Relaxed structures from a DFT study of Si on Sc's site at the coherent twin boundary on (111) in Al3Sc (Pm-3m); a mirror twin

They can include metastable forms, forms that only their symmetry keeps from distorting, and reference structures, such as a clean host or a free molecule. Many lattices were held, and may come from another functional. Learned potentials proposed many of the starting structures, and made any amorphous part.

A periodic cell with the fault and a point defect at one site (126 Al, 41 Sc and 1 Si atoms), relaxed in r2SCAN:
168
Lattice="8.668 -5.0045 0 0 10.0089 0 0 0 32.944" pbc="T T T"
Sc 5.779 -3.333 1.241
Al 8.666 -3.338 1.238
Al 4.334 -0.831 1.238
Al 7.223 -0.831 1.238
Sc 2.887 1.667 1.241
Al 1.447 4.169 1.238
Sc 0.003 6.671 1.241
Al 2.892 6.671 1.238
Al 1.442 9.173 1.238
Al 5.779 1.668 1.257
Al 4.334 4.171 1.257
Al 7.224 4.171 1.257
Al 7.226 -2.514 3.607
Sc 0.031 0.018 3.597
Al 2.901 0.003 3.607
Sc 5.779 -0.036 3.597
Al 8.657 0.003 3.607
Al 1.453 2.51 3.607
Al 4.345 2.508 3.632
Al 7.213 2.508 3.632
Sc 2.858 5.023 3.597
Al 5.779 4.992 3.632
Al 1.436 7.515 3.607
Al 4.331 7.495 3.607
Si 5.779 3.336 5.748
Al 5.779 -1.67 5.949
Al 1.446 0.835 5.949
Al 1.443 5.84 5.949
Sc 2.889 -1.668 5.971
Al 4.361 0.89 5.951
Al 7.196 0.89 5.951
Sc 0 3.336 5.971
Al 2.951 3.332 5.951
Al 8.606 3.332 5.951
Al 4.369 5.787 5.951
Al 7.188 5.787 5.951
Al 5.779 1.67 8.217
Al 4.336 4.169 8.217
Al 7.221 4.169 8.217
Al 8.641 -3.436 8.281
Sc 5.779 -3.293 8.309
Al 4.407 -0.761 8.281
Al 7.151 -0.761 8.281
Sc 2.852 1.647 8.309
Al 1.544 4.197 8.281
Al 2.916 6.573 8.281
Sc 0.037 6.651 8.309
Al 1.345 9.201 8.281
Sc 2.889 -1.668 10.602
Al 5.779 -1.658 10.638
Al 1.436 0.829 10.638
Al 4.335 0.838 10.63
Al 7.222 0.838 10.63
Sc 0 3.336 10.602
Al 2.893 3.335 10.63
Sc 5.779 3.336 10.592
Al 8.664 3.335 10.63
Al 1.453 5.833 10.638
Al 4.337 5.836 10.63
Al 7.22 5.836 10.63
Al 4.336 -2.504 12.981
Al 7.221 -2.504 12.981
Sc -0.001 0 12.98
Al 2.89 0.003 12.981
Sc 5.779 0.001 12.98
Al 1.447 2.501 12.981
Al 4.334 2.502 12.983
Al 7.223 2.502 12.983
Al 0 5.008 12.981
Sc 2.89 5.004 12.98
Al 5.779 5.005 12.983
Al 1.442 7.505 12.981
Sc 5.779 -3.337 15.348
Al 1.443 -0.834 15.345
Al 4.335 -0.833 15.345
Al 7.223 -0.833 15.345
Al -0.001 1.667 15.345
Sc 2.89 1.668 15.348
Al 5.779 1.668 15.345
Al 1.446 4.17 15.345
Al 4.334 4.17 15.345
Al 7.223 4.17 15.345
Sc 0 6.673 15.348
Al 2.89 6.671 15.345
Al 7.224 -4.171 17.707
Sc 2.889 -1.668 17.704
Al 5.779 -1.668 17.708
Al 1.445 0.834 17.708
Al 4.335 0.834 17.707
Al 7.223 0.834 17.707
Sc 0 3.336 17.704
Al 2.889 3.337 17.707
Sc 5.779 3.336 17.702
Al 1.445 5.839 17.708
Al 4.333 5.838 17.707
Al 0 8.342 17.707
Al 4.333 -2.502 20.068
Al 7.224 -2.502 20.068
Sc 0.001 0 20.076
Al 2.889 -0.001 20.068
Sc 5.779 -0.001 20.076
Al 1.444 2.503 20.068
Al 4.336 2.503 20.068
Al 7.221 2.503 20.068
Al 0 5.004 20.068
Sc 2.889 5.005 20.076
Al 5.779 5.002 20.068
Al 1.445 7.507 20.068
Sc 5.779 -3.337 22.438
Al 1.446 -0.835 22.421
Al 4.333 -0.835 22.421
Al 7.225 -0.835 22.421
Al 0 1.67 22.421
Sc 2.89 1.668 22.438
Al 5.779 1.67 22.421
Al 1.444 4.17 22.421
Al 4.335 4.17 22.421
Al 7.222 4.17 22.421
Sc 0 6.673 22.438
Al 2.889 6.674 22.421
Al 7.297 -4.213 24.766
Sc 2.889 -1.668 24.766
Al 5.779 -1.583 24.765
Al 1.371 0.791 24.765
Al 4.408 0.792 24.766
Al 7.15 0.792 24.766
Sc 0 3.336 24.766
Sc 5.779 3.336 24.768
Al 2.89 3.421 24.766
Al 1.518 5.796 24.765
Al 4.261 5.796 24.766
Al -0.001 8.426 24.766
Sc 5.779 -3.337 27.094
Al 1.446 -0.835 27.111
Al 4.333 -0.835 27.111
Al 7.225 -0.835 27.111
Al 0 1.67 27.111
Sc 2.89 1.668 27.094
Al 5.779 1.672 27.111
Al 1.443 4.17 27.111
Al 4.337 4.169 27.111
Al 7.22 4.169 27.111
Sc 0 6.673 27.094
Al 2.889 6.674 27.111
Al 4.333 -2.502 29.464
Al 7.224 -2.502 29.464
Sc -0.001 0 29.453
Al 2.89 -0.001 29.464
Sc 5.779 0.001 29.453
Al 1.444 2.503 29.464
Al 4.336 2.503 29.467
Al 7.221 2.503 29.467
Al 0 5.004 29.464
Sc 2.89 5.004 29.453
Al 5.779 5.002 29.467
Al 1.445 7.507 29.464
Al 7.223 -4.17 31.825
Sc 2.889 -1.668 31.827
Al 5.779 -1.666 31.821
Al 1.442 0.833 31.821
Al 4.334 0.834 31.825
Al 7.224 0.834 31.825
Sc 0 3.336 31.827
Al 2.889 3.336 31.825
Sc 5.779 3.336 31.847
Al 1.447 5.837 31.821
Al 4.334 5.839 31.825
Al 0 8.341 31.825

A periodic cell with the fault and a point defect at one site (126 Al, 41 Sc and 1 Si atoms), relaxed in r2SCAN:
168
Lattice="8.668 -5.0045 0 0 10.0089 0 0 0 32.944" pbc="T T T"
Sc 5.745 -3.317 1.218
Al 4.325 -0.822 1.24
Al 7.217 -0.848 1.24
Sc 2.923 1.688 1.218
Al 5.793 1.67 1.24
Al 1.451 4.157 1.24
Al 4.343 4.182 1.24
Sc 0 6.633 1.218
Al 2.875 6.674 1.24
Al 1.409 -0.814 1.296
Al 0 1.627 1.296
Al 7.259 4.191 1.296
Al 7.257 -2.562 3.594
Al 4.334 -2.502 3.592
Si 0 0 3.618
Al 2.821 0.001 3.594
Sc 5.779 0 3.6
Al 1.411 2.443 3.594
Al 4.334 2.502 3.592
Al 7.258 2.561 3.594
Al 0 5.004 3.592
Sc 2.889 5.004 3.6
Al 5.847 5.005 3.594
Al 1.41 7.565 3.594
Al 7.257 -4.19 5.891
Al 5.795 -1.673 5.937
Al 1.411 0.814 5.891
Al 4.321 0.822 5.937
Al 7.22 0.851 5.937
Al 2.873 3.331 5.937
Al 4.347 5.827 5.937
Al 1.448 5.855 5.937
Al 0 8.38 5.891
Sc 2.921 -1.686 5.98
Sc 5.747 3.318 5.98
Sc 0 3.373 5.98
Sc 5.778 -3.336 8.281
Al 1.366 -0.789 8.277
Al 4.408 -0.79 8.29
Al 7.148 -0.792 8.29
Al 0 1.577 8.277
Al 5.78 1.582 8.29
Sc 2.89 1.669 8.281
Al 1.52 4.213 8.29
Al 4.26 4.215 8.29
Al 7.302 4.216 8.277
Al 2.888 6.586 8.29
Sc 0 6.672 8.281
Al 7.222 -4.17 10.628
Sc 2.886 -1.666 10.616
Al 5.778 -1.671 10.629
Al 1.446 0.835 10.628
Al 4.332 0.836 10.629
Al 7.226 0.835 10.629
Sc 0 3.332 10.616
Al 2.89 3.334 10.629
Sc 5.782 3.338 10.616
Al 1.442 5.84 10.629
Al 4.336 5.84 10.629
Al 0 8.339 10.628
Al 4.335 -2.503 12.985
Al 7.222 -2.503 12.985
Sc 0 0 12.979
Al 2.889 0.002 12.985
Sc 5.779 0 12.976
Al 1.446 2.501 12.985
Al 4.333 2.502 12.985
Al 7.225 2.501 12.985
Al 0 5.005 12.985
Sc 2.889 5.004 12.976
Al 5.779 5.007 12.985
Al 1.443 7.506 12.985
Sc 5.779 -3.336 15.348
Al 1.444 -0.834 15.346
Al 4.335 -0.833 15.346
Al 7.222 -0.833 15.346
Al 0 1.667 15.346
Sc 2.889 1.668 15.348
Al 5.779 1.667 15.346
Al 1.446 4.171 15.346
Al 4.333 4.171 15.346
Al 7.224 4.171 15.346
Sc 0 6.673 15.348
Al 2.889 6.671 15.346
Al 7.224 -4.171 17.708
Sc 2.889 -1.668 17.706
Al 5.779 -1.668 17.707
Al 1.444 0.833 17.708
Al 4.335 0.834 17.707
Al 7.223 0.834 17.707
Sc 0 3.337 17.706
Al 2.889 3.337 17.707
Sc 5.778 3.336 17.706
Al 1.445 5.838 17.707
Al 4.333 5.838 17.707
Al 0 8.342 17.708
Al 4.333 -2.502 20.069
Al 7.225 -2.502 20.069
Sc 0 0 20.076
Al 2.889 -0.002 20.069
Sc 5.779 0 20.075
Al 1.443 2.503 20.069
Al 4.335 2.503 20.069
Al 7.222 2.503 20.069
Al 0 5.003 20.069
Sc 2.889 5.004 20.075
Al 5.779 5.003 20.069
Al 1.446 7.508 20.069
Sc 5.778 -3.336 22.438
Al 1.447 -0.835 22.42
Al 4.332 -0.835 22.42
Al 7.225 -0.835 22.42
Al 0 1.67 22.42
Sc 2.89 1.668 22.438
Al 5.779 1.67 22.42
Al 1.443 4.169 22.42
Al 4.336 4.17 22.42
Al 7.221 4.169 22.42
Sc 0 6.672 22.438
Al 2.889 6.674 22.42
Al 7.299 -4.214 24.765
Sc 2.889 -1.668 24.765
Al 5.779 -1.582 24.765
Al 1.369 0.791 24.765
Al 4.409 0.791 24.765
Al 7.149 0.791 24.765
Sc 0 3.336 24.765
Sc 5.779 3.336 24.765
Al 2.889 3.423 24.765
Al 1.519 5.796 24.765
Al 4.259 5.795 24.765
Al 0 8.428 24.765
Sc 5.779 -3.337 27.088
Al 1.445 -0.834 27.112
Al 4.332 -0.835 27.109
Al 7.225 -0.836 27.109
Al 0 1.669 27.112
Sc 2.889 1.668 27.088
Al 5.779 1.67 27.109
Al 1.443 4.169 27.109
Al 4.336 4.17 27.109
Al 7.223 4.17 27.112
Sc 0 6.673 27.088
Al 2.889 6.675 27.109
Al 4.332 -2.501 29.458
Al 7.225 -2.501 29.462
Sc 0 0 29.467
Al 2.89 -0.002 29.462
Sc 5.779 0 29.452
Al 1.443 2.504 29.462
Al 4.336 2.503 29.458
Al 7.222 2.503 29.462
Al 0 5.003 29.458
Sc 2.889 5.004 29.452
Al 5.778 5.003 29.462
Al 1.446 7.507 29.462
Al 7.223 -4.17 31.836
Sc 2.89 -1.668 31.827
Al 5.779 -1.666 31.817
Al 1.445 0.834 31.836
Al 4.335 0.832 31.817
Al 7.221 0.834 31.817
Sc 0 3.337 31.827
Al 2.889 3.338 31.817
Sc 5.778 3.336 31.827
Al 1.447 5.838 31.817
Al 4.333 5.837 31.817
Al 0 8.341 31.836

A periodic cell with the fault and a point defect at one site (126 Al, 41 Sc and 1 Si atoms), relaxed in r2SCAN:
168
Lattice="8.668 -5.0045 0 0 10.0089 0 0 0 32.944" pbc="T T T"
Sc 5.779 -3.336 1.229
Al 1.481 -0.771 1.229
Al 4.298 -0.771 1.229
Al 7.226 -0.836 1.234
Al 0.073 1.668 1.229
Al 5.706 1.668 1.229
Al 1.481 4.107 1.229
Al 4.297 4.107 1.229
Al 7.22 4.169 1.234
Sc 0 6.673 1.229
Al 2.889 6.676 1.234
Si 2.889 1.668 1.47
Al 4.34 -2.492 3.585
Al 7.229 -2.513 3.585
Al 2.889 0.015 3.566
Sc 5.812 -0.019 3.61
Al 1.458 2.495 3.566
Al 4.321 2.495 3.566
Al 7.217 2.492 3.585
Al 0.012 5.004 3.585
Sc 2.889 5.043 3.61
Al 5.767 5.004 3.585
Sc 8.635 4.985 3.61
Al 1.439 7.517 3.585
Al 7.221 -4.168 5.946
Al 5.778 -1.672 5.946
Al 1.444 0.834 5.931
Al 4.334 0.834 5.931
Al 7.226 0.837 5.946
Al 2.889 3.337 5.931
Al 1.441 5.839 5.946
Al 4.337 5.839 5.946
Al 0.001 8.337 5.946
Sc 8.665 -1.666 5.957
Sc 5.782 3.338 5.957
Sc 2.889 8.337 5.957
Sc 5.779 -3.336 8.288
Al 1.372 -0.793 8.287
Al 4.406 -0.793 8.287
Al 7.149 -0.791 8.289
Al 0 1.585 8.287
Al 5.779 1.585 8.287
Sc 2.889 1.668 8.276
Al 1.517 4.212 8.287
Al 4.262 4.212 8.287
Al 7.297 4.213 8.289
Al 2.889 6.587 8.289
Sc 0 6.673 8.288
Al 7.224 -4.17 10.631
Al 5.778 -1.668 10.631
Sc 8.667 -1.667 10.615
Al 1.447 0.835 10.63
Al 4.332 0.835 10.63
Al 7.222 0.835 10.631
Al 2.889 3.334 10.63
Sc 5.78 3.337 10.615
Al 1.445 5.837 10.631
Al 4.334 5.837 10.631
Al 0.001 8.341 10.631
Sc 2.889 8.339 10.615
Al 4.335 -2.502 12.984
Al 7.223 -2.503 12.984
Sc 0 0 12.978
Al 2.889 0.003 12.982
Sc 5.778 0 12.978
Al 1.447 2.501 12.982
Al 4.332 2.501 12.982
Al 7.224 2.502 12.984
Al 0 5.005 12.984
Sc 2.889 5.004 12.978
Al 5.779 5.005 12.984
Al 1.444 7.506 12.984
Sc 5.779 -3.336 15.348
Al 1.444 -0.834 15.345
Al 4.335 -0.834 15.345
Al 7.222 -0.833 15.345
Al 0 1.667 15.345
Sc 2.889 1.668 15.347
Al 5.779 1.667 15.345
Al 1.446 4.171 15.345
Al 4.333 4.171 15.345
Al 7.225 4.171 15.345
Sc 0 6.673 15.348
Al 2.889 6.671 15.345
Al 7.225 -4.171 17.706
Sc 2.889 -1.669 17.704
Al 5.779 -1.666 17.706
Al 1.443 0.833 17.706
Al 4.335 0.833 17.706
Al 7.222 0.833 17.706
Sc 0 3.337 17.704
Al 2.889 3.338 17.706
Sc 5.779 3.337 17.704
Al 1.446 5.838 17.706
Al 4.333 5.838 17.706
Al 0 8.342 17.706
Al 4.332 -2.501 20.068
Al 7.225 -2.501 20.068
Sc 0 0 20.074
Al 2.889 -0.003 20.067
Sc 5.779 0 20.074
Al 1.442 2.504 20.067
Al 4.336 2.504 20.067
Al 7.221 2.503 20.068
Al 0 5.002 20.068
Sc 2.889 5.005 20.074
Al 5.779 5.002 20.068
Al 1.446 7.508 20.068
Sc 5.779 -3.336 22.438
Al 1.446 -0.835 22.418
Al 4.333 -0.835 22.418
Al 7.225 -0.835 22.418
Al 0 1.67 22.418
Sc 2.889 1.668 22.437
Al 5.779 1.67 22.418
Al 1.443 4.17 22.418
Al 4.335 4.17 22.418
Al 7.222 4.17 22.418
Sc 0 6.673 22.438
Al 2.889 6.674 22.418
Al 7.299 -4.213 24.763
Sc 8.667 -1.667 24.76
Al 5.778 -1.581 24.763
Al 1.373 0.793 24.766
Al 4.406 0.793 24.766
Al 7.147 0.791 24.763
Sc 5.78 3.337 24.76
Al 2.889 3.419 24.766
Al 1.52 5.794 24.763
Al 4.259 5.794 24.763
Sc 2.889 8.339 24.76
Al 0.001 8.428 24.763
Sc 5.779 -3.336 27.086
Al 1.448 -0.835 27.108
Al 4.331 -0.835 27.108
Al 7.224 -0.834 27.103
Al 0.001 1.672 27.108
Sc 2.889 1.668 27.107
Al 5.778 1.672 27.108
Al 1.442 4.168 27.108
Al 4.337 4.168 27.108
Al 7.223 4.17 27.103
Sc 0 6.673 27.086
Al 2.889 6.673 27.103
Al 4.334 -2.501 29.454
Al 7.225 -2.503 29.454
Al 2.889 -0.007 29.472
Sc 5.781 -0.001 29.451
Al 1.438 2.506 29.472
Al 4.34 2.506 29.472
Al 7.222 2.501 29.454
Al 0.001 5.004 29.454
Sc 2.889 5.007 29.451
Al 5.777 5.004 29.454
Sc 8.666 5.003 29.451
Al 1.445 7.508 29.454
Al 7.236 -4.159 31.821
Al 5.763 -1.663 31.821
Sc 8.636 -1.65 31.805
Al 7.211 0.845 31.821
Sc 5.811 3.355 31.805
Al 1.441 5.822 31.821
Al 4.337 5.822 31.821
Al 0.016 8.346 31.821
Sc 2.889 8.304 31.805
Al 1.486 0.858 31.883
Al 4.292 0.858 31.883
Al 2.889 3.288 31.883

A periodic cell with the fault and a point defect at one site (126 Al, 41 Sc and 1 Si atoms), relaxed in r2SCAN:
168
Lattice="8.668 -5.0045 0 0 10.0089 0 0 0 32.944" pbc="T T T"
Sc 5.782 -3.335 1.24
Al 4.34 -0.832 1.234
Al 7.231 -0.833 1.235
Al 0.001 1.663 1.234
Sc 2.89 1.665 1.24
Al 1.453 4.169 1.239
Sc 0.01 6.668 1.231
Al 2.895 6.668 1.239
Al 1.448 9.169 1.234
Al 5.789 1.667 1.253
Al 4.338 4.169 1.252
Al 7.231 4.163 1.253
Al 7.225 -2.513 3.607
Sc 0.033 0.013 3.591
Al 2.9 0.004 3.608
Sc 5.783 -0.035 3.592
Al 8.658 0.007 3.598
Al 1.445 2.508 3.601
Al 4.351 2.487 3.616
Al 7.201 2.515 3.648
Sc 2.873 5.013 3.609
Al 5.8 4.998 3.616
Al 1.434 7.511 3.598
Al 4.329 7.503 3.601
Si 5.462 3.52 5.754
Al 5.773 -1.66 5.943
Al 1.435 0.834 5.943
Al 4.361 0.894 5.946
Al 7.18 0.91 5.941
Al 8.58 3.336 5.941
Al 7.185 5.785 5.946
Sc 8.658 -1.661 5.966
Al 2.872 3.321 5.961
Al 1.43 5.847 5.954
Al 4.338 5.86 5.961
Sc 2.878 8.345 5.967
Al 5.767 1.679 8.209
Al 4.317 4.18 8.224
Al 7.208 4.175 8.209
Al 8.635 -3.428 8.28
Sc 5.777 -3.284 8.308
Al 4.396 -0.76 8.281
Al 7.142 -0.753 8.277
Sc 2.843 1.642 8.309
Al 1.533 4.205 8.282
Al 2.903 6.578 8.282
Sc 0.016 6.662 8.3
Al 1.333 9.204 8.278
Sc 2.881 -1.664 10.601
Al 5.77 -1.654 10.636
Sc 8.66 -1.664 10.601
Al 1.428 0.834 10.637
Al 4.33 0.84 10.627
Al 7.214 0.842 10.625
Al 2.887 3.337 10.63
Sc 5.771 3.34 10.587
Al 8.657 3.34 10.625
Al 1.445 5.838 10.635
Al 4.333 5.84 10.63
Al 7.216 5.839 10.627
Sc 8.664 -5.003 12.978
Al 4.333 -2.5 12.979
Al 7.217 -2.502 12.979
Al 2.886 0.007 12.979
Sc 5.776 0.004 12.977
Al 8.663 0.006 12.979
Al 1.443 2.504 12.979
Al 4.331 2.505 12.981
Al 7.22 2.505 12.98
Sc 2.885 5.008 12.978
Al 5.775 5.008 12.981
Al 1.438 7.509 12.979
Sc 5.779 -3.334 15.348
Al 1.444 -0.832 15.343
Al 4.335 -0.83 15.343
Al 7.224 -0.831 15.343
Al 0 1.669 15.343
Sc 2.891 1.671 15.347
Al 5.78 1.671 15.343
Al 1.446 4.173 15.343
Al 4.335 4.173 15.342
Al 7.224 4.173 15.343
Sc 0.001 6.675 15.346
Al 2.89 6.674 15.343
Al 7.229 -4.168 17.705
Sc 2.895 -1.665 17.703
Al 5.784 -1.666 17.706
Al 1.45 0.836 17.706
Al 4.34 0.836 17.705
Al 7.228 0.836 17.704
Sc 0.006 3.339 17.702
Al 2.895 3.34 17.705
Sc 5.784 3.339 17.7
Al 1.45 5.841 17.706
Al 4.338 5.841 17.705
Al 0.005 8.344 17.705
Al 4.342 -2.5 20.066
Al 7.233 -2.5 20.066
Sc 0.01 0.003 20.075
Al 2.898 0.001 20.066
Sc 5.788 0.002 20.075
Al 1.453 2.505 20.066
Al 4.345 2.505 20.066
Al 7.23 2.506 20.066
Al 0.009 5.006 20.066
Sc 2.899 5.007 20.074
Al 5.788 5.004 20.066
Al 1.454 7.509 20.066
Sc 5.791 -3.335 22.436
Al 1.457 -0.834 22.419
Al 4.344 -0.834 22.419
Al 7.236 -0.833 22.419
Al 0.012 1.671 22.419
Sc 2.902 1.669 22.435
Al 5.79 1.671 22.419
Al 1.455 4.171 22.418
Al 4.347 4.171 22.419
Al 7.233 4.17 22.419
Sc 0.012 6.674 22.435
Al 2.901 6.675 22.419
Al 7.309 -4.213 24.763
Sc 2.902 -1.669 24.765
Al 5.791 -1.583 24.763
Al 1.383 0.791 24.763
Al 4.42 0.792 24.763
Al 7.162 0.792 24.763
Sc 0.013 3.336 24.763
Sc 5.792 3.336 24.765
Al 2.903 3.421 24.763
Al 1.531 5.796 24.762
Al 4.273 5.795 24.764
Al 0.012 8.426 24.763
Sc 5.791 -3.338 27.092
Al 1.458 -0.836 27.108
Al 4.344 -0.836 27.108
Al 7.237 -0.836 27.108
Al 0.012 1.669 27.108
Sc 2.902 1.667 27.091
Al 5.791 1.67 27.109
Al 1.455 4.168 27.108
Al 4.349 4.168 27.109
Al 7.233 4.167 27.109
Sc 0.013 6.672 27.09
Al 2.902 6.673 27.109
Sc 0.011 -0.002 29.449
Sc 5.79 -0.002 29.449
Al 4.344 -2.504 29.461
Al 7.234 -2.505 29.461
Al 2.9 -0.002 29.461
Al 1.454 2.501 29.461
Al 4.347 2.501 29.464
Al 7.232 2.501 29.463
Al 0.01 5.001 29.46
Sc 2.9 5.002 29.452
Al 5.789 5 29.464
Al 1.456 7.506 29.46
Al 7.231 -4.174 31.822
Sc 2.898 -1.67 31.824
Al 5.786 -1.668 31.818
Al 1.45 0.831 31.818
Al 4.343 0.832 31.822
Al 7.231 0.831 31.821
Sc 0.008 3.332 31.824
Al 2.897 3.333 31.823
Sc 5.787 3.333 31.843
Al 1.456 5.834 31.821
Al 4.342 5.836 31.823
Al 0.009 8.339 31.821

A periodic cell with the fault and a point defect at one site (126 Al, 41 Sc and 1 Si atoms), relaxed in r2SCAN:
168
Lattice="8.668 -5.0045 0 0 10.0089 0 0 0 32.944" pbc="T T T"
Sc 5.745 -3.312 1.223
Al 4.327 -0.816 1.242
Al 7.218 -0.839 1.243
Sc 2.925 1.693 1.222
Al 5.795 1.677 1.245
Al 1.45 4.165 1.244
Al 4.342 4.188 1.242
Sc 0.001 6.642 1.222
Al 2.875 6.681 1.244
Al 1.41 -0.809 1.302
Al 0.002 1.644 1.283
Al 7.259 4.194 1.298
Si 8.636 -4.861 3.563
Al 4.332 -2.495 3.597
Al 7.245 -2.536 3.598
Al 2.816 0.005 3.598
Sc 5.779 0.005 3.603
Al 1.421 2.462 3.597
Al 4.337 2.509 3.596
Al 7.265 2.575 3.598
Al 0 5.01 3.592
Sc 2.89 5.01 3.603
Al 5.844 5.01 3.6
Al 1.404 7.581 3.597
Al 7.258 -4.187 5.895
Al 5.793 -1.666 5.942
Al 1.407 0.816 5.891
Al 4.319 0.829 5.939
Al 7.219 0.857 5.941
Al 2.875 3.339 5.942
Al 4.348 5.834 5.939
Al 1.448 5.863 5.941
Al 0 8.394 5.882
Sc 2.918 -1.68 5.982
Sc 5.75 3.324 5.983
Sc 0 3.378 5.982
Sc 5.778 -3.329 8.284
Al 1.365 -0.783 8.279
Al 4.407 -0.783 8.293
Al 7.149 -0.786 8.293
Al 0 1.584 8.281
Al 5.78 1.588 8.293
Sc 2.89 1.675 8.284
Al 1.519 4.219 8.293
Al 4.26 4.221 8.293
Al 7.303 4.221 8.28
Al 2.887 6.593 8.293
Sc 0 6.677 8.285
Al 7.222 -4.165 10.631
Sc 2.886 -1.661 10.62
Al 5.778 -1.665 10.632
Al 1.446 0.84 10.631
Al 4.332 0.841 10.632
Al 7.225 0.841 10.632
Sc 0 3.338 10.62
Al 2.89 3.339 10.632
Sc 5.782 3.344 10.62
Al 1.443 5.845 10.632
Al 4.336 5.845 10.632
Al 0 8.345 10.631
Al 4.335 -2.498 12.988
Al 7.221 -2.499 12.988
Sc 0 0.005 12.982
Al 2.889 0.007 12.988
Sc 5.779 0.005 12.979
Al 1.447 2.506 12.988
Al 4.333 2.507 12.988
Al 7.225 2.506 12.988
Al 0 5.01 12.988
Sc 2.889 5.009 12.978
Al 5.779 5.011 12.988
Al 1.443 7.511 12.988
Al 1.444 -0.829 15.349
Al 4.335 -0.829 15.348
Al 7.222 -0.829 15.348
Al 0 1.671 15.348
Al 5.779 1.671 15.348
Al 1.446 4.175 15.348
Al 4.333 4.175 15.348
Al 7.224 4.175 15.349
Al 2.889 6.676 15.348
Sc 5.779 -3.332 15.351
Sc 2.889 1.672 15.351
Sc 0 6.677 15.351
Al 7.224 -4.167 17.71
Sc 2.89 -1.664 17.708
Al 5.779 -1.664 17.71
Al 1.444 0.837 17.71
Al 4.335 0.838 17.71
Al 7.223 0.837 17.71
Sc 0 3.34 17.708
Al 2.889 3.341 17.71
Sc 5.779 3.34 17.708
Al 1.445 5.842 17.71
Al 4.333 5.842 17.71
Al 0 8.346 17.711
Al 4.333 -2.498 20.071
Al 7.225 -2.498 20.071
Sc 0 0.004 20.079
Al 2.889 0.002 20.071
Sc 5.779 0.004 20.078
Al 1.443 2.507 20.071
Al 4.335 2.507 20.071
Al 7.222 2.507 20.071
Al 0 5.007 20.071
Sc 2.89 5.008 20.078
Al 5.779 5.006 20.071
Al 1.446 7.512 20.071
Sc 5.779 -3.332 22.44
Al 1.446 -0.831 22.423
Al 4.332 -0.831 22.423
Al 7.224 -0.831 22.423
Al 0 1.674 22.423
Sc 2.89 1.672 22.441
Al 5.779 1.674 22.423
Al 1.444 4.173 22.423
Al 4.336 4.174 22.423
Al 7.222 4.173 22.423
Sc 0 6.676 22.441
Al 2.889 6.678 22.423
Al 7.299 -4.209 24.768
Sc 2.889 -1.664 24.768
Al 5.779 -1.578 24.767
Al 1.369 0.795 24.768
Al 4.408 0.795 24.767
Al 7.149 0.795 24.767
Sc 0 3.341 24.768
Sc 5.779 3.341 24.768
Al 2.889 3.427 24.767
Al 1.519 5.8 24.767
Al 4.26 5.8 24.767
Al 0 8.432 24.767
Sc 5.779 -3.332 27.091
Al 1.445 -0.83 27.115
Al 4.332 -0.83 27.112
Al 7.225 -0.831 27.112
Al 0 1.674 27.115
Sc 2.889 1.673 27.091
Al 5.779 1.675 27.112
Al 1.443 4.174 27.112
Al 4.336 4.175 27.112
Al 7.223 4.175 27.115
Sc 0 6.678 27.09
Al 2.889 6.68 27.112
Al 4.333 -2.496 29.462
Al 7.225 -2.496 29.464
Sc 0.001 0.005 29.469
Al 2.89 0.003 29.464
Sc 5.779 0.005 29.455
Al 1.444 2.509 29.464
Al 4.335 2.509 29.461
Al 7.222 2.508 29.464
Al 0 5.008 29.46
Sc 2.889 5.01 29.455
Al 5.778 5.008 29.464
Al 1.447 7.513 29.464
Al 7.222 -4.165 31.838
Sc 2.891 -1.663 31.83
Al 5.78 -1.66 31.821
Al 1.446 0.838 31.838
Al 4.336 0.838 31.821
Al 7.222 0.841 31.82
Sc 0 3.342 31.83
Al 2.889 3.344 31.82
Sc 5.779 3.342 31.83
Al 1.447 5.845 31.82
Al 4.333 5.843 31.821
Al 0.001 8.348 31.84
